DFT results

Q: What does DFT-r2SCAN give for neutral antisite titanium on the hafnium sublattice in Ti₃HfCN₃ in R3m (32-atom simulation cell)?
A: The DOS within ~0.4 eV of EF is 0.356 states/eV per atom.

Task: estimate the DFT (LDA) result for an arsenic substitutional on tellurium (next to 3 W) in WTiTe₄ in P6̄m2 (substituted fraction x = 1/16).
Answer: DOS within ~0.4 eV of EF 0.571 states/eV per atom

Q: What does DFT-r2SCAN give for neutral boron at an interstitial site in β′-ZnAg (32-atom simulation cell)?
A: The DOS within ~0.4 eV of EF is 0.248 states/eV per atom.

Q: What does GFN1-xTB (tight binding) give for a boron substitutional on carbon in Si₃C in C2/m (12.5% B substitution)?
A: The DOS within ~0.4 eV of EF is 0.129 states/eV per atom.

Task: estimate the DFT-PBE result for a manganese substitutional on tantalum in HfTa₂C₃ in P3̄m1 (substituted fraction x = 1/8).
Answer: DOS within ~0.4 eV of EF 0.293 states/eV per atom

Q: What does WC give for RuPdSi₄ in R3̄m (remark: doubtful)?
A: The DOS within ~0.4 eV of EF is 0.352 states/eV per atom.

Q: What does DFT-PBEsol give for a gold substitutional on nickel in Co₃Ni₂Si₁₀ in R3̄m (25% Au substitution)?
A: The DOS within ~0.4 eV of EF is 0.262 states/eV per atom.

Task: estimate the DFT (LDA) result for TiTaSi₄ in F222.
Answer: DOS within ~0.4 eV of EF 0.274 states/eV per atom

Q: What does DFT (LDA) give for an arsenic substitutional on silicon (site 7 of 7) in Sn₃Si₇ in R3m (4.76% As substitution)?
A: The DOS within ~0.4 eV of EF is 0.116 states/eV per atom.

Task: estimate the DFT-r2SCAN result for a zirconium substitutional on titanium (site 2 of 3) in TaTi₃Si₄ in Pmmm (8.33% Zr substitution).
Answer: DOS within ~0.4 eV of EF 0.545 states/eV per atom

Task: estimate the DFT-PBE result for TiNb in Pm3̄m.
Answer: DOS within ~0.4 eV of EF 1.825 states/eV per atom and enthalpy of mixing ΔH_mix with respect to pure Im3̄m niobium and Im3̄m titanium 26.05 meV atom⁻¹

Q: What does PBE+D3 give for GeSi5C2 in Pmm2?
A: The DOS within ~0.4 eV of EF is 0.088 states/eV per atom.